DFT results

* amorphous 1:3:2 indium-gallium-zinc oxide, O atom (bonded to 1 In, 1 Ga and 1 Zn; 3.44 Å from the defect) at interstitial H (charge +1; as a hydroxyl; nearest metals Ga at 2.5 Å, Zn at 2.6 Å, Zn at 2.6 Å, Zn at 2.7 Å and Zn at 2.7 Å): r²SCAN (remark: not checked against measurements; a learned potential made the glass; without the cell's charged background, about 0.2 eV higher per unit of positive charge; with the core hole its sign may differ) ΔE_B(O 1s, initial state) with respect to the pristine-film O average -0.54 eV, ΔE_B(O 1s, initial state) with respect to the same site in the defect-free cell 0.30 eV
* amorphous In-Ga-O with In:Ga = 2:1, O atom (of a hydroxyl; neighbours In at 2.20 Å (which has 5 O), In at 2.23 Å (6 O), In at 2.25 Å (6 O); H at 1.012 Å; 1.01 Å from the defect) at an O vacancy holding two H (charge +2; as one H on metal and a hydroxyl; the missing O was bonded to 4 In; nearest metals In at 2.1 Å, In at 2.2 Å, In at 2.3 Å, In at 2.6 Å and In at 3.6 Å): r²SCAN (remark: not checked against measurements; a learned potential made the glass; without the cell's charged background, about 0.2 eV higher per unit of positive charge; with the core hole its sign may differ) ΔE_B(O 1s, initial state) with respect to the pristine-film O average 0.93 eV, ΔE_B(O 1s, initial state) with respect to the same site in the defect-free cell 1.74 eV
* amorphous Ga-Zn-O with Ga:Zn = 5:1, O atom (bonded to 3 Ga; 2.38 Å from the defect) at interstitial H (charge -1; as H on metal; nearest metals Ga at 1.7 Å, Ga at 2.0 Å, Ga at 2.2 Å, Ga at 2.7 Å and Ga at 2.9 Å): r²SCAN (remark: not checked against measurements; a learned potential made the glass; usually not the lowest form at this charge; without the cell's charged background, about 0.2 eV higher per unit of positive charge; with the core hole its sign may differ) ΔE_B(O 1s, initial state) with respect to the pristine-film O average -0.11 eV, ΔE_B(O 1s, initial state) with respect to the same site in the defect-free cell -0.36 eV
* amorphous InGaZnO4 generated with a cooling rate of 3 K/ps, O atom (bonded to 2 In and 1 Zn; 2.15 Å from the defect) at interstitial H (charge +1; as a hydroxyl; nearest metals Zn at 2.4 Å, Zn at 2.5 Å, In at 2.6 Å, In at 2.8 Å and Ga at 3.3 Å): r²SCAN (remark: not checked against measurements; a learned potential made the glass; without the cell's charged background, about 0.2 eV higher per unit of positive charge; with the core hole its sign may differ) ΔE_B(O 1s, initial state) with respect to the pristine-film O average 0.18 eV, ΔE_B(O 1s, initial state) with respect to the same site in the defect-free cell 0.42 eV
* amorphous 2:3:1 indium-gallium-zinc oxide, O atom (neighbours Ga at 1.90 Å (which has 5 O), In at 2.16 Å (5 O), In at 2.17 Å (6 O); 3.92 Å from the defect) at an O vacancy (charge 0; the missing O was bonded to 1 In and 2 Ga; nearest metals Ga at 1.4 Å, Ga at 1.7 Å, In at 2.3 Å, Ga at 3.5 Å and Zn at 3.6 Å): r²SCAN (remark: not checked against measurements; a learned potential made the glass; with the core hole its sign may differ) ΔE_B(O 1s, initial state) with respect to the pristine-film O average -0.23 eV, ΔE_B(O 1s, initial state) with respect to the same site in the defect-free cell -0.61 eV
* amorphous 4:1:1 indium-gallium-zinc oxide, O atom (neighbours Ga at 1.97 Å (which has 5 O), Zn at 2.12 Å (5 O), In at 2.19 Å (5 O), In at 2.23 Å (6 O)), pristine structure from quench run 4: r²SCAN (remark: not checked against measurements; a learned potential made the glass) ΔE_B(O 1s, initial state) with respect to the pristine-film O average 0.17 eV
* amorphous 2:1:1 indium-gallium-zinc oxide, O atom (bonded to 2 In, 1 Ga and 1 Zn; 3.22 Å from the defect) at interstitial H (charge -1; as H on metal; nearest metals Zn at 1.7 Å, In at 2.0 Å, Ga at 2.7 Å, In at 3.2 Å and In at 3.3 Å): r²SCAN (remark: not checked against measurements; a learned potential made the glass; usually not the lowest form at this charge; without the cell's charged background, about 0.2 eV higher per unit of positive charge; with the core hole its sign may differ) ΔE_B(O 1s, initial state) with respect to the pristine-film O average 0.37 eV, ΔE_B(O 1s, initial state) with respect to the same site in the defect-free cell -0.01 eV
* Ga2O3 with an amorphous structure, O atom (bonded to 3 Ga; 2.34 Å from the defect) at an O vacancy (charge +2; the missing O was bonded to 3 Ga; nearest metals Ga at 2.6 Å, Ga at 2.8 Å, Ga at 2.8 Å, Ga at 3.0 Å and Ga at 3.2 Å): r²SCAN (remark: not checked against measurements; a learned potential made the glass; without the cell's charged background, about 0.2 eV higher per unit of positive charge; with the core hole its sign may differ) ΔE_B(O 1s, initial state) with respect to the pristine-film O average 0.52 eV, ΔE_B(O 1s, initial state) with respect to the same site in the defect-free cell 0.26 eV